| compound | symmetry | method | magnetic moment [μB per atom] |
|---|---|---|---|
| bismuth indium iridium oxide (BiIn₂IrO₈) | Cmmm | r2SCAN | 0.00 |
| intermetallic La₂Ni₈RhAl | Cmmm | r2SCAN | 0.17 |
| intermetallic PuPd₂Au₄ | I4/mmm | r2SCAN | 0.00 |
| titanium iron iridium antimonide (Ti₂FeIrSb₂) | R3m | r2SCAN | 0.16 |
| Ag2HgCl6 | P21/c | r²SCAN+rVV10 | 0.00 |
| CrZrNbO6 | P42nm | r²SCAN+U | 0.00 |
| plutonium magnesium antimonide (PuMg₂Sb₂) | P3̄m1 | r²SCAN+rVV10 | 1.20 |
| intermetallic Ni₂Pd₅Al | Pbam | r2SCAN | 0.00 |